Simulation summary

Calculations on the reaction Mo(HBr)(NH2)Br2* → Mo(NH2)Br2* + HBr* on Mo/N-terminated β-Mo2N(001) with optB88-vdW//rev-vdW-DF2 (remark: this method puts whole depositions too far uphill) yield an energy of reaction with all species adsorbed separately of -0.08 eV. Calculations on pseudomorphic Os on bare TiC(100) with GGA-PBEsol (remark: the same calculation in r2SCAN+rVV10 missed its lab check on wetting) yield a per-atom energy of deposited monolayer 1 relative to the unstrained bulk metal (negative if the film wets the substrate) of 1.83 eV, a per-atom energy of added monolayer 2 with the unstrained bulk metal as zero of -0.14 eV, a per-atom energy of added monolayer 3 with the unstrained bulk metal as zero of 1.09 eV, a change in surface energy on adding the first monolayer, relative to the bulk metal of 3.15 J/m² and a binding energy per atom of the first monolayer relative to free atoms (positive = bound) of 7.63 eV. Calculations on a C atom (in C3H5O2; bonded to 3 H and C) of reacted EtCOOH (split into C3H5O2 (on Ta) and H (on Ta)) on clean, distorted cubic TaN(100) surface (surface coverage 0.65 nm⁻²) with PBEsol ΔSCF on r2SCAN+rVV10 geometries (remark: not checked against measurements; the thin slab distorts; the surface is metastable, as it has a lower form; the slab is probably too thin, so it may be 0.4 eV off; other products may be lower; the hole is probably overscreened in this small cell; a charge-transfer final state, so the main line may lie higher) yield a C 1s binding energy shift relative to C bonded to 3 H and C in gas-phase propionic acid, after adding the work function of the adsorbate-free surface of -1.28 eV. With r2SCAN with HSE06 band edges, we obtain for P at the O position (P_O) in HfZrO4 (P2_1, No. 4) (ordered alloy, substitution at a 2a site surrounded by 2 zirconium, 1 hafnium and 1 oxygen atoms, on average 2.21 Å away) (remark: the host's gap may be too narrow; this method missed its lab check) an ε(+/3+) − E_v of 2.75 eV, an E_c − ε(+/3+) of 2.95 eV, an ε(-/+) − E_v of 3.21 eV and an E_c − ε(-/+) of 2.50 eV. Calculations on the reaction SiH3CH3(g) → SiH2CH3* + H* (dissociative adsorption; SiH2CH3 goes to the Ge atom and H to the Si atom) at the two atoms of one dimer (bare Si and bare Ge) on otherwise H-covered Si(001)-2×1 (2.36 nm² cell) with transition-state theory on HSE06-D3(BJ)//r2SCAN+rVV10 (remark: r2SCAN+rVV10 missed its lab check on barriers) yield a log10 of the surface reaction rate constant in s⁻¹, starting from the adsorbed state, at 800 °C of 10.3 and a log10 of the surface reaction rate constant in s⁻¹, starting from the adsorbed state, at 1000 °C of 10.5. With HSE06 hybrid DFT, we obtain for Li in an interstitial position paired with a vacancy on the Si sublattice (Li_i–V_Si) in alpha-quartz SiO2 (P3_221, No. 154) (charge -2, spin 1/2, about C1 symmetry, nucleus: O with 1 Si at 1.60 Å and 1 Li at 1.89 Å, with the most spin) (remark: HSE06, which gave the structure, may spread the hole too far) an isotropic part of the ¹⁷O hyperfine tensor of -52.8 MHz, a ¹⁷O anisotropic hfi parameter (A∥ − a)/2 of -98.2 MHz, an eQV_zz/h at the ¹⁷O nucleus of -10.2 MHz, a η_Q of 0.65, a ∫(ρ↑ − ρ↓) dV over the atom's Voronoi cell of 0.628 electrons and an atomic s spin population ρ_s (PAW sphere) of 0.011 electrons. With HSE06 on r2SCAN+rVV10 geometries, we obtain for Sc-doped polar orthorhombic HfO2 (Pca2₁) with Sc on 6.25% of cation sites and charge-compensating vacancies on 1.56% of O sites (coherent with the (001) plane of the polar phase at -3% biaxial strain, in its own most stable orientation, one SQS supercell (Hf30Sc2O63)) (remark: not checked against measurements) an energy of the highest filled state with respect to the polar Pca2_1 film's, with the anions as the alignment reference of -0.16 eV and an E_CBM − E_CBM(polar Pca21 film), aligned at the anions of -0.07 eV. With rev-vdW-DF2, we obtain for HBr on clean Ir(111) (coverage 0.98 per nm², reacted: split into Br (on Ir) and H (on Ir), 1 Br-H bond opened) (remark: the same calculation in r2SCAN+rVV10 missed its lab check; other products may be lower) an energy of reactive adsorption from the gas phase, negative for exothermic adsorption of -1.77 eV. With HSE06 hybrid DFT, we obtain for Ga at the In position (Ga_In) in In3AlAs4 (P-43m, No. 215) (atomically ordered alloy) a sole stable charge state of 0.00 e. Calculations on the ledge along [010] on the (100) surface terminated by the Al layer of NiAl (Pm-3m, No. 221) ((501) vicinal, 14.3 Å terraces, step height 1 layer, no reconstruction, 2nd-lowest-energy edge termination (PBEsol, midpoint μ), min. CN = 6 at Al, Al excess 0.5 atoms/period vs bulk + terraces) with GGA-PBEsol (remark: the same calculation in r2SCAN+rVV10 missed its lab check; may include a rearrangement that the flat terrace's cell can't make) yield a step formation energy per period at chemical potentials midway between the elemental limits of 534 meV, an E_step per unit length (μ midway between the pure-element limits) of 186.4 meV/Å, a step energy per repeat unit under Ni-rich conditions (Δμ_Ni = 0 relative to elemental Ni) of 873 meV and a step energy per repeat unit under Al-rich conditions (Δμ_Al = 0 relative to elemental Al) of 194 meV. With CCSD(T)//ωB97X-D3(BJ), we obtain for the gas-phase ion-pair formation e⁻ + RhMeCl → RhMe⁺ + Cl⁻ + e⁻ (remark: not checked against measurements; spin-contaminated) a reaction threshold energy from thermochemistry at 0 K of 7.65 eV. With r2SCAN meta-GGA, we obtain for an O vacancy near the interface of SiO2 on both polar faces of 4H-SiC (5.2 Å into the amorphous SiO2 from interface 1, the Si face, (0001), of 4H-SiC against SiO2, total charge 0, reaction: Si-Si + HF → Si-F + H-Si) (remark: one path at one site in one model; not checked against measurements) a ΔE‡ (forward) of 1.45 eV, a reverse reaction barrier of 3.78 eV and a total-energy change from initial to final state of -2.32 eV. With RPBE, we obtain for a single Co adatom on a 1-ML pseudomorphic Co film on Cu(111) (remark: not checked against measurements; the added element's arrangement is assumed) an E_d (hopping, easiest direction) of 0.096 eV. Calculations on rutile TiO2 with 1 Sn for Ti in 8 formula units ((110) film at -2% biaxial strain, space group C2/m) with r2SCAN+rVV10 (remark: not checked against measurements) yield an average length of the bonds to titanium of 1.932 Å, a shortest bond distance involving titanium of 1.850 Å, an ECN of Ti of 5.8, a maximum Ti displacement from the ideal position of 0.15 Å, an average length of the bonds to tin of 2.021 Å and a shortest bond distance involving tin of 1.988 Å. With ωB97M-V//ωB97X-D3(BJ), we obtain for the gas-phase dissociation BMe(NEt2)⁻ → B(NEt2) + CH3⁻ (remark: not checked against measurements; more diffuse functions might bind the anion more; the ion is at best metastable) a 0 K dissociation energy of 2.71 eV. With PBE0-D3(BJ), we obtain for gaseous Cu(C5Me5)2 a molecular dipole of 0.26 D, a highest occupied molecular orbital (HOMO) energy of -4.71 eV, a computed frontier orbital energy gap of 2.45 eV, an E_ZPE of 1157.7 kJ/mol, a standard absolute molar entropy, 298 K of 746 J/(mol K) and a harmonic frequency of the strongest IR band of 3026 cm^-1. Calculations on the SbO + Cl⁻ channel of DEA to gaseous SbOCl with PBE0-D3(BJ)//ωB97X-D3(BJ) (remark: not checked against measurements) yield a reaction threshold energy from thermochemistry at 0 K of -0.08 eV. With ωB97M-V//ωB97X-D3(BJ), we obtain for gaseous HOCH2CH2OH (name: ethylene glycol) an E(cation//cation) − E(cation//neutral) of -0.96 eV. With r2SCAN meta-GGA, we obtain for an H at an O vacancy site in amorphous In Ga oxide with In and Ga in the atomic ratio 1:1 (average over sites) (remark: a learned potential made the glass; not checked against measurements; leaves out levels buried in the valence band, so may be too shallow; some of its traps are shallow in r2SCAN, and may ionise in a larger cell) an ε_def − E_CBM (occupied Kohn-Sham level), q = -1 of -0.44 eV. With r2SCAN meta-GGA, we obtain for an O atom (bonded to 2 Ga and 1 Zn; to 2 Ga and 2 Zn without the defect; 3.54 Å from the defect) at an O vacancy (charge +2; the missing O was bonded to 1 In and 2 Zn; nearest metals Zn at 2.6 Å, Zn at 2.7 Å, In at 3.1 Å, Zn at 3.5 Å and Ga at 3.6 Å) in amorphous InGaZnO4 (cooled at 270 K/ps) (remark: such values missed their lab check; a learned potential made the glass; includes a lasting rearrangement of the glass) a ¹⁷O QCC (C_Q) of 4.84 MHz and an asymmetry parameter η of the electric field gradient tensor of 0.83. With r2SCAN meta-GGA, we obtain for antipolar orthorhombic (Pbca) ZrO2 with Fe on 12.5% of the cation sites and compensating vacancies on 3.12% of the O sites (stress-free, one quasi-random Zr28Fe4O62 cell) (remark: not checked against measurements) a short lattice constant of the pseudocubic cell of 5.033 Å, an intermediate axis length of the pseudocubic unit cell of 5.085 Å and a maximum pseudocubic lattice parameter of 5.233 Å. Calculations on a single Sb-for-Ta substitution 0.8 Å under the terminating Si plane of TaSi2(10-12) (optimized geometry has Sb off its nominal site) with BEEF-vdW on rescaled rev-vdW-DF2 geometries (remark: the same calculation in rev-vdW-DF2 missed its lab check on pure metals; metastable, as the impurity lies lower away from the site) yield a substitution energy E_sub with SbH3 gas minus 3/2 H2 as the Sb reservoir and solid Ta as the Ta reservoir of 0.44 eV. With GGA-PBEsol, we obtain for an amorphous SiO2 layer between (001)-oriented TaN electrodes with an added O coverage of 4.0 nm⁻² (interface number 2) (remark: one small model of the interface; the same calculation in HSE06 failed its lab check on electron barriers) a hole barrier height from the Fermi level to the oxide VBM of 3.05 eV. Calculations on H in an interstitial position paired with Si at the Hf position (H_i–Si_Hf) in baddeleyite-type HfO2 (charge 0, spin 1/2, about C1 symmetry, nucleus: O with 3 Hf at 2.06 to 2.16 Å, 2.85 Å from the atom with the most spin) with PBEsol on HSE06 geometries (remark: this charge is never the stable one) yield an isotropic part of the ¹⁷O hyperfine tensor of -18.5 MHz, a ¹⁷O anisotropic hfi parameter (A∥ − a)/2 of -3.19 MHz, an eQV_zz/h at the ¹⁷O nucleus of -1.01 MHz and a ∫(ρ↑ − ρ↓) dV over the atom's Voronoi cell of 0.028 electrons. With TASK, we obtain for an O-vacancy defect near the Al2O3–4H-SiC(0001) interface (interface 1 between 4H-SiC (Si face, (0001)) and amorphous Al2O3, 2.9 Å into the Al2O3, 3 Al nearest neighbours) (remark: one site in one model; shallow levels aren't counted; includes a wider rearrangement of the stack; a lower structure may be missing) a thermodynamically stable charge state with E_F at the 4H-SiC valence band maximum of 2 e and a lowest-formation-energy charge state at the 4H-SiC conduction band minimum of 0.00 e. With r2SCAN meta-GGA, we obtain for an O atom (bonded to 3 In and 1 Zn; 2.86 Å from the defect) at an O vacancy (charge +2; the missing O was bonded to 3 In and 1 Zn; nearest metals Zn at 2.1 Å, In at 2.5 Å, In at 2.8 Å, In at 2.9 Å and Zn at 3.2 Å) in amorphous In-Ga-Zn oxide (In:Ga:Zn = 5:1:3) (remark: not checked against measurements; a learned potential made the glass; includes a lasting rearrangement of the glass; without the cell's charged background, about 0.2 eV higher per unit of positive charge; with the core hole its sign may differ) an initial-state ΔBE(O 1s) vs. the O mean in the defect-free film of -0.29 eV and an initial-state ΔBE(O 1s) vs. the same atom without the defect of -0.25 eV. Calculations on silicon–carbon bond rupture by OH⁻ together with N(CH3)4⁺ in water for the Si(OSiH3)3–CH3 cluster representing a low-k organosilicate (associative mechanism, 3 additional explicit waters, preformed etchant complex at 1 mol/L) with ωB97M-V/SMD//B3LYP-D4 (remark: this method missed its lab check) yield an electronic energy ΔE of the prereaction complex referenced to the free reactants of -36.3 kJ/mol, an electronic energy of TS1 (Si–O bond formation) relative to the isolated reactants of -24.0 kJ/mol, a ΔE_el(separated reactants → intermediate adduct) of -70.3 kJ/mol, a ΔE(TS2, Si–C cleavage + H transfer) vs. separated reactants of 58.5 kJ/mol and a ΔE_elec of the product complex vs. separated reactants of -168.9 kJ/mol. Calculations on the reaction TiF4* + Si* → TiF3* + SiF* on Si-terminated C54-TiSi2(111) precovered with 8.8 Si per nm² (surface cell area 1.36 nm²) with RPBE//rev-vdW-DF2 (remark: the barrier may be too low, as DFT didn't follow the whole path; DFT didn't follow the whole path) yield a reaction barrier referenced to the separately adsorbed reactants of 0.62 eV and a reverse barrier height, E_b,rev, from products at infinite separation on the surface of 0.49 eV. With B2GP-PLYP-D3(BJ)//ωB97X-D3(BJ), we obtain for the gas-phase dissociative electron attachment e⁻ + CFBrI → CFI⁻ + Br (remark: not checked against measurements) a reaction threshold energy from thermochemistry at 0 K of 0.48 eV. With transition-state theory on r2SCAN+rVV10, we obtain for the reaction PH3 → PH2* + H* (with the H going to the surface's O) on OH-terminated amorphous Al2O3 (7.2 OH nm⁻²) (cell footprint 1.11 nm², gas pressure set to 10 Pa) (remark: this method missed its lab check on sticking probabilities; includes a surface proton's move; one patch of a glass that a learned potential made; other bonds change too; the product can fall back, so it assumes a further step that takes 1 s; the slab has a lower form) a lg(r_net / s⁻¹) per site, competing pathways excluded, T = 150 °C of -14.0, a lg(r_net / s⁻¹) per site, competing pathways excluded, T = 250 °C of -13.4, a lg(r_net / s⁻¹) per site, competing pathways excluded, T = 350 °C of -13.0 and a lg(r_net / s⁻¹) per site, competing pathways excluded, T = 450 °C of -12.6. Calculations on the etch step (*Si)2(*SiCl)Si• + SF4(g) → (*Si)2(*SiCl)SiF + SF3(g) (the dangling bond taking F from SF4) on silicon (100)-(2×1) with a single chlorine on each dimer atom (1.18 nm² surface cell) with rev-vdW-DF2//r2SCAN+rVV10 (remark: not checked against measurements) yield an E_ads of the reactant prior to reaction (more negative = stronger binding) of -0.32 eV, a reaction energy ΔE = E(separated products) − E(separated reactants) of -1.67 eV, a reaction energy from the separated reactants to the adsorbed products, before desorption of -1.87 eV and a desorption energy of the product molecule of 0.20 eV. With rev-vdW-DF2, we obtain for CH/Mo5Si3(110) adlayer system with Si termination (surface cell area 1.01 nm²) (remark: not checked against measurements; the surface itself rearranges) an average formation energy per adsorbate at a coverage of 13.9 nm⁻², relative to gas-phase CH4 and H2 of 1.74 eV and an average formation energy per adsorbate at a coverage of 14.9 nm⁻², relative to gas-phase CH4 and H2 of 1.80 eV.